[LDA] Be4IrGa (space group F-43m): calculated smallest direct gap = 0.612 eV
[TM] MoGeSi (space group F222), on the lattice of TiGeSi: DOS near EF (about ±0.2 eV) = 0.172 states/eV per atom
[r2SCAN] CaNi2Si (space group R-3m): ρab (phonon-limited, 300 K) = 6.954 micro-ohm cm, ρc (phonon-limited, 300 K) = 66.49 micro-ohm cm, λep = 0.328, mean free path le of conduction electrons at 300 K = 10.42 nm
[TPSS] Ag2TiSe3 (space group Imm2): calculated band gap = 0.9 eV
[HSE06] Al5Sb3As2 (space group Cm), +1.5% biaxial strain in the (001) plane: unit cell dimension a = 14.20 Å, unit cell dimension b = 4.288 Å, c-axis length = 10.34 Å, crystallographic density Dx = 3.981 g/cc, ⟨dNN⟩ = 2.561 Å, minimum first-shell coordination distance d_min of Al = 2.478 Å
[HISS] Li2Al2SeS3 (space group C2) (remark: doubtful): directionally averaged hole effective mass (harmonic mean) = 0.733 m₀
[r2SCAN] HP3-silicon disulfide: low-frequency dielectric constant = 7
[r²SCAN+D4] Ga8P7As (space group P3m1): calculated band gap = 1.5 eV